Within DFT (r2SCAN), the (001) surface of LaAlO3 in Imma (ending in half a plane of O over O) is found to have an outer atoms move out from slab middle (O) of -0.30 Å.
A (111)-oriented surface of LaCu₁₃ in Fm3̄c (terminated by half a plane of La, with 3 Cu beneath) was studied in DFT (r2SCAN), where its outer atoms move out from slab middle (La) equals -0.45 Å.
Within DFT (r2SCAN), the (101) surface of La5Zn2Sn in I4/mcm (ending in half a plane of La over La and Zn) is found to have an outer atoms move out from slab middle (La) of -0.24 Å.
Within DFT (r2SCAN), a (001)-oriented surface of stannite-type Cu₂ZnGeS₄ (terminated by half a plane of Cu, with 2 S beneath) is found to have an outer atoms move out from slab middle (Cu) of -0.98 Å.
The (100) surface of Ca3AlN3 in P21/c (ending in Ca over Ca and N) was studied in DFT (r2SCAN), where its outer atoms move out from slab middle (Ca) equals -0.17 Å.
A (110)-oriented surface of Ti₂CrRh in P4/mmm (Ti₂CrRh-terminated, with Ti₂CrRh beneath) was studied in DFT (r2SCAN), where its outer atoms move out from slab middle (Ti) equals 0.04 Å, its outer atoms move out from slab middle (Cr) equals -0.04 Å and its outer atoms move out from slab middle (Rh) equals -0.15 Å.
Within DFT (r2SCAN), a (001)-oriented surface of Ti₁₃S₂₄ in P1̄ (terminated by S (out of 4 S), with half a plane of Ti, 3 S (out of 4 S), 2 Ti, 4 S, 2 Ti, 4 S and 3 Ti beneath) is found to have an outer atoms move out from slab middle (S) of -0.05 Å.
Within DFT (r2SCAN), the (010) surface of Cu2AlS3 in Imm2 (ending in CuS over AlS) is found to have an outer atoms move out from slab middle (S) of 0.11 Å and an outer atoms move out from slab middle (Cu) of -0.50 Å.
Within DFT (r2SCAN), a (101)-oriented surface of SrAgSeF in P4/nmm (Sr-terminated, with AgF beneath) is found to have an outer atoms move out from slab middle (Sr) of -0.28 Å.
Within DFT (r2SCAN), the (110) surface of Cd4OS3 in Pmn21 (ending in CdO over Cd) is found to have an outer atoms move out from slab middle (O) of -0.31 Å and an outer atoms move out from slab middle (Cd) of -0.46 Å.
Within DFT (r2SCAN), the (001) surface of Sc6InS4 in Cmcm (ending in half a plane of Sc over S) is found to have an outer atoms move out from slab middle (Sc) of -0.31 Å.
The (001) surface of Ag2Sn3Se4 in C2/m (ending in Ag over Se) was studied in r2SCAN+rVV10, where its outer atoms move out from slab middle (Ag) equals -0.46 Å.
Within DFT (r2SCAN), a (100)-oriented surface of Zr₄NiN₂ in Cmcm (Zr₄NiN₂-terminated, with Zr₄NiN₂ beneath) is found to have an outer atoms move out from slab middle (Ni) of 0.07 Å and an outer atoms move out from slab middle (N) of -0.16 Å.
A (100)-oriented surface of Tm₂MgGe₂ in P4/mbm (terminated by half a plane of Mg, with Ge beneath) was studied in DFT (r2SCAN), where its outer atoms move out from slab middle (Mg) equals -0.05 Å.
Within DFT (r2SCAN), a (010)-oriented surface of NaNd₂OsO₆ in P2₁/c (O-terminated, with O beneath) is found to have an outer atoms move out from slab middle (O) of -0.18 Å.
Within DFT (r2SCAN), a (010)-oriented surface of Mo₉Se₁₁ in Cmcm (Se-terminated, with 2 Se beneath) is found to have an outer atoms move out from slab middle (Se) of 0.05 Å.
A (011)-oriented surface of AgMgNiF₆ in C2/c (F-terminated, with 2 F beneath) was studied in r2SCAN+U, where its outer atoms move out from slab middle (F) equals -0.06 Å.
A (101̄0)-oriented surface of K₆MnS₄ in P6₃mc (K-terminated, with 2 K beneath) was studied in r2SCAN+rVV10, where its outer atoms move out from slab middle (K) equals -0.19 Å.
The (102) surface of NdMnGeH in P4/nmm (ending in MnH over Ge) was studied in DFT (r2SCAN), where its outer atoms move out from slab middle (Mn) equals -0.12 Å and its outer atoms move out from slab middle (H) equals 0.10 Å.
Within r2SCAN+rVV10, the (001) surface of Ca5TeSe4 in I4/m (ending in Ca5TeSe4 over Ca5TeSe4) is found to have an outer atoms move out from slab middle (Te) of 0.28 Å and an outer atoms move out from slab middle (Se) of -0.01 Å.
The (110) surface of VP4 in C2/c (ending in half a plane of P over P) was studied in DFT (r2SCAN), where its outer atoms move out from slab middle (P) equals -0.64 Å.
Within r2SCAN+rVV10, a (001)-oriented surface of RbSn₂Br₅ in I4/mcm (terminated by half a plane of Sn₂Br, with 2 Br beneath) is found to have an outer atoms move out from slab middle (Sn) of -0.20 Å and an outer atoms move out from slab middle (Br) of 0.71 Å.
A (011̄8)-oriented surface of Ge₃As₂Se₆ in R3̄m (Se-terminated, with As beneath) was studied in r2SCAN+rVV10, where its outer atoms move out from slab middle (Se) equals -0.25 Å.
Within DFT (r2SCAN), a (022̄1)-oriented surface of Ba₄IrO₆ in R3̄c (terminated by half a plane of Ba₂Ir, with O beneath) is found to have an outer atoms move out from slab middle (Ir) of -0.50 Å.